DFT results

We ran HSE06-D3(BJ)//r2SCAN+rVV10 with a ωB97M-V cluster correction on the reaction Si-H* + Al(acac)3 → Si-Al(acac)2* + Hacac (ligand exchange on a hydrogen-ended surface) on Si(100)-(2×1), with one H on each dimer atom (1.18 nm² cell) (remark: not checked against measurements) and found that its adsorption energy before reaction (negative if bound) is -0.83 eV, its reaction energy (from the separated reactants to the separated products) is 1.26 eV and its reaction energy (from the separated reactants to the adsorbed products, before desorption) is 1.30 eV.

When the reaction O-Zr(OMe)3* + H2O → O-Zr(OH)(OMe)2* + MeOH (co-reactant's ligand exchange; following O-H* + Zr(OMe)4 → O-Zr(OMe)3* + MeOH; the grafted Zr is bonded to two O of the surface) on (-111) surface of monoclinic ZrO2, hydroxylated with 4.5 bridging OH per nm² (simulation cell of area 1.33 nm²) is calculated with HSE06-D3(BJ)//r2SCAN+rVV10 (remark: not checked against measurements), the adsorption energy before reaction (negative if bound) is -1.09 eV, the reaction energy (from the separated reactants to the separated products) is 0.16 eV, the reaction energy (from the separated reactants to the separated products, at the best site found) is 0.12 eV, the reaction energy (from the separated reactants to the adsorbed products, before desorption) is -0.48 eV and the desorption energy of the gaseous product is 0.64 eV.

We ran RPBE//r2SCAN+rVV10 on the etch step SF4(g) → F (on 3 Mo) + SF3 (near the surface, with no covalent bond to it) (SF4 breaking its S-F bond) on 1L MoS2 with a top-layer S vacancy concentration of 1/16 (in-plane cell area of 1.40 nm²) (remark: not checked against measurements) and found that its adsorption energy before reaction (negative if bound) is 0.18 eV.

We ran RPBE//r2SCAN+rVV10 on the etch step (*Ge)(*Si)GeF2 + HF(g) → (*Ge)GeF3 + *SiH (HF breaking the Ge-Si back bond; once the site has reacted with 1 HF) on (2×1)-reconstructed Si0.5Ge0.5(100) surface with each dimer atom terminated by one hydrogen atom (at the Ge coordinated before reaction to two F (1.75, 1.77 Å), one Si (2.39 Å) and one Ge (2.43 Å), the 2.39 Å bond breaking, 1.22 nm² cell) (remark: not checked against measurements; one random arrangement of the alloy) and found that its adsorption energy before reaction (negative if bound) is -0.06 eV and its reaction energy (from the separated reactants to the product) is 0.09 eV.

We ran r2SCAN+rVV10 on the etch step (*O)3Si(CH3) + CF3(g) → (*O)3Si(CH2•) + CHF3(g) (CF3• taking H) on (101) surface of α-cristobalite SiO2 with a single-silanol density of 4.9 nm⁻² (in-plane cell area of 1.63 nm²) (remark: not checked against measurements) and found that its adsorption energy before reaction (negative if bound) is -0.28 eV, its reaction energy (from the separated reactants to the separated products) is -0.09 eV, its reaction energy (from the separated reactants to the adsorbed products, before desorption) is -0.39 eV and its desorption energy of the gaseous product is 0.31 eV.

When the reaction Ge-H* + MgCp2 → Ge-C5H5* + MgH(C5H5) (ligand's swap with surface hydrogen) on Ge(100)-(2×1)-H with singly H-terminated dimer atoms (surface supercell of 1.28 nm²) is calculated with RPBE//r2SCAN+rVV10 (remark: not checked against measurements), the adsorption energy before reaction (negative if bound) is 0.36 eV, the reaction energy (from the separated reactants to the separated products) is 1.47 eV, the reaction energy (from the separated reactants to the separated products, at the best site found) is 1.54 eV, the reaction energy (from the separated reactants to the adsorbed products, before desorption) is 1.71 eV and the desorption energy of the gaseous product is -0.25 eV.

When the ligand transfer F* + Al(CH3)3 → CH3* + AlF(CH3)2, which hands CH3 to a top In atom (originally bonded to 3 O and 3 F; already with 1 CH3 in place of as many F) on F-terminated bixbyite In2O3(111) (3.4 F nm⁻²) (cell area 1.78 nm²) is calculated with rev-vdW-DF2//r2SCAN+rVV10 (remark: not checked against measurements; the reagent may bind far more strongly at the surface's O), the adsorption energy before reaction (negative if bound) is -1.36 eV.

When the reaction S-H* + Si2Cl6 → S-Si(SiCl3)Cl2* + HCl (first ligand exchange; SiCl3 = trichlorosilyl) on zinc-blende ZnS(110), with one H2S for each top Zn, a third of them split into SH and H (1.22 nm² cell) is calculated with ωB97M-V//r2SCAN+rVV10 (remark: not checked against measurements; the reference surface relaxed to a lower form), the adsorption energy before reaction (negative if bound) is -0.60 eV, the reaction energy (from the separated reactants to the separated products) is -0.28 eV, the reaction energy (from the separated reactants to the separated products, at the best site found) is -0.42 eV, the reaction energy (from the separated reactants to the adsorbed products, before desorption) is -0.59 eV and the desorption energy of the gaseous product is 0.31 eV.

When the reaction Si2H6(g) → Si2H5* + H* (dissociative adsorption; Si2H5 goes to the P atom and H to the Ge atom) at the two atoms of one dimer (bare Ge and bare P) on clean Ge(001) 2×1 (surface supercell of 2.56 nm²) is calculated with HSE06-D3(BJ)//r2SCAN+rVV10 (remark: not checked against measurements; its electronic state is in doubt), the adsorption energy before reaction (negative if bound) is -0.71 eV and the reaction energy (from the separated reactants to the product) is -1.78 eV.

We ran RPBE//r2SCAN+rVV10 on the reaction O-H* + InCp → O-In* + CpH (first ligand exchange) on α-Al2O3(0001) bearing 15.3 bridging OH per nm² (hydroxylated) (simulation cell of area 1.37 nm²) (remark: not checked against measurements) and found that its adsorption energy before reaction (negative if bound) is 0.28 eV, its reaction energy (from the separated reactants to the separated products) is 0.65 eV, its reaction energy (from the separated reactants to the separated products, at the best site found) is 0.29 eV, its reaction energy (from the separated reactants to the adsorbed products, before desorption) is 0.92 eV and its desorption energy of the gaseous product is -0.27 eV.

We ran rev-vdW-DF2//r2SCAN+rVV10 on the reaction AlMe3 → AlMe2* + Me* (dissociative adsorption) on Cu(100) clean surface (surface supercell of 1.01 nm²) (remark: not checked against measurements) and found that its adsorption energy before reaction (negative if bound) is -0.95 eV and its reaction energy (from the separated reactants to the product) is -0.79 eV.

We ran RPBE//r2SCAN+rVV10 on the reaction Ga(CH3)3(g) → Ga(CH3)2* + CH3* (dissociative adsorption; Ga(CH3)2 goes to the As atom and CH3 to the Ga atom) at two bonded surface atoms (bare Ga and bare As) on adsorbate-free GaAs(110) at an in-plane lattice strain of −1.5% (surface supercell of 1.31 nm²) (remark: not checked against measurements) and found that its adsorption energy before reaction (negative if bound) is 0.25 eV and its reaction energy (from the separated reactants to the product) is -0.04 eV.